Computed values

1. amorphous In-Zn-O with In:Zn = 2:1, hydroxyl's O at interstitial H (charge +1): LAK with a full core hole on r²SCAN geometries (remark: such values missed their lab check; a learned potential made the glass; some sites aren't minima in HSE06; some sites include a lasting rearrangement of the glass) 1σ width of the distribution of O K-edge absorption centroid shifts over 32 sites 0.22 eV, O K-edge XANES centre-of-gravity shift relative to the defect-free host at the same atom, averaged over the 5 sites coordinated by 2 In 1.03 eV, mean O K-edge XAS centroid shift for the 10 sites bonded to 2 In and 1 Zn, relative to the same atom in the defect-free structure 1.10 eV, O K-edge XANES centre-of-gravity shift relative to the defect-free host at the same atom, averaged over the 10 sites coordinated by 3 In 0.99 eV, mean O K-edge XAS centroid shift for the 3 sites bonded to 1 In and 1 Zn, relative to the same atom in the defect-free structure 1.25 eV, mean O K-edge XAS centroid shift for the 4 sites bonded to 1 In and 2 Zn, relative to the same atom in the defect-free structure 0.86 eV